DD-r2SCAN predicts that interstitial Si in 3C-SiC (F-43m) (net spin 0 μB at charge +4 and 1 μB at charge +3) (remark: such values missed their lab check) has a vertical optical emission energy, conduction band to defect, charge +4 before capture of 0.81 eV, an E_opt (vertical), electron photoionization to the conduction band from charge +3 of 1.12 eV, an E_em^vert (h⁺ capture, initial q = +3) of 1.48 eV and a vertical photoionization energy for hole emission from charge state +4 of 1.79 eV.